Crystal & Functional & Remark & Segregation energy from the energetically most favorable site in bulk iridium (negative if exothermic) [eV] \\
\hline
H diffusion along the Σ5 twist grain boundary on the (001) plane of fcc Ir & r²SCAN & this method missed its lab check & -0.73 \\